Simulation summary

According to HSE06+SOC, holes in TaRuSb [F-43m] has a 900 K Seebeck coefficient when doped to 1e+18 carriers per cubic centimeter of 751 uV/K, a 900 K Seebeck coefficient when doped to 1e+19 carriers per cubic centimeter of 564 uV/K, a 900 K Seebeck coefficient when doped to 1e+20 carriers per cubic centimeter of 368 uV/K and a 900 K Seebeck coefficient when doped to 1e+21 carriers per cubic centimeter of 189 uV/K. According to r²SCAN+U, V₃O₂F₅ [Immm, No. 71] (at 600 K) has a phonon frequency below which 50% of the heat is carried of 52 cm-1 and a phonon frequency below which 90% of the heat is carried of 209 cm-1. At the r2SCAN meta-GGA level, BaSc2O4 [Fd-3m] shows a shortest Sc–O bond length of 2.16 Å and a shortest Ba–O bond length of 2.43 Å. At the r2SCAN meta-GGA level, GaDy₃O₆ [Cmc2₁, No. 36] (at 300 K) shows a lattice thermal conductivity along the a axis of 5.6 W/(m·K), a lattice thermal conductivity κl in the b direction of 4.9 W/(m·K) and a κ_lat (c axis) of 7.3 W/(m·K). According to r2SCAN meta-GGA, Ga₂CuAgO₄ [P-6m2, No. 187] (remark: signs depend on the cell's orientation) has an ionic contribution to the clamped EO tensor element r22 of 0.08 pm/V. According to r2SCAN meta-GGA, NiWP [P-62m, No. 189] has a resistivity ρa at T = 300 K of 100 μΩ-cm and a c-axis resistivity at 300 K of 110 μΩ-cm. At the r²SCAN+U level, cubic Cr₃B₇O₁₃I boracite (at 600 K) shows a median mean free path of heat-carrying phonons of 17 nm, a median vg of heat-carrying phonons of 3.1 km s⁻¹ and a median lifetime of heat-carrying phonons of 5.7 ps. According to r2SCAN meta-GGA, CrBeNd₃S₇ [P6₃, No. 173] (at 600 K) has a median mean free path of heat-carrying phonons of 25 nm, a median vg of heat-carrying phonons of 2.4 km s⁻¹ and a median lifetime of heat-carrying phonons of 7.9 ps.